Calculated properties

| formula | symmetry | functional | electron effective mass [m₀] |
|---|---|---|---|
| CsLiNpBr6 | P-31c | r2SCAN+rVV10 | 41.00 |
| Cs$_{4}$Bi$_{2}$O$_{5}$ | Cm, no. 8 | r2SCAN+rVV10 | 1.30 |